KGaGeSeS3 (P1) by SevenNet-l3i5 (machine-learned potential) → heat of formation -0.70 eV per atom
TiNbAl (P6_3/mmc) by HSE06 → heat of formation -0.40 eV per atom
Ti5Cu (P4/mmm) by GGA-PBEsol → heat of formation -0.03 eV per atom
Ti2WCu6 (P6/mmm) by MS2 → heat of formation -0.01 eV per atom
CdPb3Se2STe (Cm) by GGA-PBEsol → heat of formation -0.38 eV per atom
Ga3BNSb3 (Cm) by LDA → heat of formation 0.09 eV per atom
NbV4W (F-43m) by MACE-MPA-0 (machine-learned potential) → heat of formation -0.07 eV per atom
rocksalt zinc(II) selenide by HSE06 (remark: doubtful: it includes the strain energy of another functional's geometry) → heat of formation -0.54 eV per atom [measured: ZnSe (F-43m): formation enthalpy = -163 kJ/mol (298 K)]